{"formula": "α-cristobalite SiO2(101) slab bearing 4.9 NH2 per square nanometer of surface", "case": "band of the wag of NH2 bonded to Hf and Si (the higher in wavenumber of 2 such; one mode per cell) at the reacting site after the step N-H* + HfCl4 → N-HfCl3* + HCl, A_cell = 1.6 nm²", "xc": "PBEsol", "remark": "not checked against measurements; one of several forms of this termination; the product may have lower forms", "out-of-plane IR intensity per cell [km/mol]": 69}